Simulation summary

r2SCAN+rVV10 predicts that the (0001) face of ErHCl [R-3m, no. 166] (terminated by Cl over Er) has a specific surface energy of 0.12 J m-2.
DFT (r2SCAN) predicts that the (100) face of In2CuBa8 [C2/m, no. 12] (terminated by half a layer of Cu over Ba) has a specific surface energy of 0.38 J m-2.
DFT (r2SCAN) gives the (110) face of DyLiP4O12 [C2/c, no. 15] (terminated by half a layer of P2O4 over O) a specific surface energy of 0.83 J m-2.
r2SCAN+rVV10 gives the (001) face of ScBiSe3 [P21/m, no. 11] (terminated by Se over Bi) a specific surface energy of 0.42 J m-2.
DFT (r2SCAN) gives the (010) face of RbSbBrF3 [P-1, no. 2] (terminated by F over Rb) a specific surface energy of 0.18 J m-2.
r2SCAN+rVV10 gives the (001) face of ZnBa2SbP [P21/m, no. 11] (terminated by Ba over Sb) a specific surface energy of 0.58 J m-2.
DFT (r2SCAN) predicts that the (001) face of Al3La2Ge4 [Cmce, no. 64] (terminated by half a layer of Al over Ge) has a specific surface energy of 0.85 J m-2.
DFT (r2SCAN) predicts that the (0001) surface of rhombohedral BaBiO3 [R-3] (ending in half a plane of Bi over BaO3) has a specific surface energy of 0.65 J m-2.